Simulation summary

With TM, we obtain for AgCoPd<sub>2</sub>As<sub>2</sub> (space group No. 115) a density of states within about 0.2 eV of the Fermi energy of 0.549 states/eV per atom, a spin polarisation of the electronic states near the Fermi level of 11.90 % and a maximum atom-resolved spin moment of 1.344 μ_B.
Calculations on anti-NiAs-type NbN (+1% biaxial strain in the (11-20) plane, other dimensions held) with mBEEF yield a density of states within about 0.2 eV of the Fermi energy of 0.194 states/eV per atom, a ⟨v<sub>F</sub>⟩ of 4.358 10⁵ m/s, a strain energy of 6.449 meV atom⁻¹ and a direction-averaged in-plane stress σ<sub>ip</sub> (positive for tension) of 7.753 GPa.
With PBEsol, we obtain for Mn<sub>2</sub>Co<sub>3</sub>Al (space group No. 65) (+2.25% biaxial strain in the (100) plane, other dimensions held) a density of states within about 0.2 eV of the Fermi energy of 0.480 states/eV per atom, a spin polarisation of the electronic states near the Fermi level of 82.00 %, a maximum atom-resolved spin moment of 2.700 μ_B, a strain energy of 17.42 meV atom⁻¹ and a direction-averaged in-plane stress σ<sub>ip</sub> (positive for tension) of 10.49 GPa.
Calculations on TaWMoP3 (space group R3) with r²SCAN yield a density of states within about 0.2 eV of the Fermi energy of 0.478 states/eV per atom.
Calculations on BaLi2AlS4 (space group I222) (on the lattice of BaAg2AlS4) with vdW-DF-C09 yield a density of states within about 0.2 eV of the Fermi energy of 0.936 states/eV per atom.
Calculations on NbMo<sub>2</sub>Al (space group No. 40) with rev-vdW-DF2 yield a density of states within about 0.2 eV of the Fermi energy of 0.698 states/eV per atom.
With HSE06, we obtain for NbRu<sub>2</sub>Pt (space group No. 123) (+2.25% shear strain between [100] and [001]) a density of states within about 0.2 eV of the Fermi energy of 0.466 states/eV per atom, a ⟨v<sub>F</sub>⟩ of 6.518 10⁵ m/s, a strain energy of 5.419 meV atom⁻¹ and a τ<sub>shear</sub> of 5.392 GPa.
With SOGGA, we obtain for MgTi2Pd3 (space group P4/mmm) a density of states within about 0.2 eV of the Fermi energy of 0.995 states/eV per atom.
Calculations on TiPt<sub>2</sub>In (space group No. 123) (on the lattice of ScPt2In) with r²SCAN yield a density of states within about 0.2 eV of the Fermi energy of 0.679 states/eV per atom, a ⟨v<sub>F</sub>⟩ of 3.443 10⁵ m/s, an intraband plasma frequency ω<sub>p</sub> (isotropic average) of 3.915 eV, an intraband plasma frequency ω<sub>p</sub> (E ∥ ab) of 4.073 eV, an unscreened plasma frequency along c of 3.578 eV and a mean ρ<sub>0</sub> × λ over crystal directions of 13.93 10⁻¹⁶ Ω m².
Calculations on NbCoGa2 (space group P4/mmm) (on the lattice of VCoGa2) with r²SCAN+rVV10 yield a density of states within about 0.2 eV of the Fermi energy of 0.371 states/eV per atom, a ⟨v<sub>F</sub>⟩ of 5.141 10⁵ m/s, a spin polarisation of the electronic states near the Fermi level of 15.10 % and a maximum atom-resolved spin moment of 0.604 μ_B.
Calculations on 1T-PdSe<sub>2</sub> (space group No. 164) (at 20 GPa) with LDA yield a density of states within about 0.2 eV of the Fermi energy of 0.384 states/eV per atom and a ⟨v<sub>F</sub>⟩ of 6.658 10⁵ m/s.
Calculations on Cu4S3O (space group I-42m) with TPSS yield a density of states within about 0.2 eV of the Fermi energy of 0.426 states/eV per atom.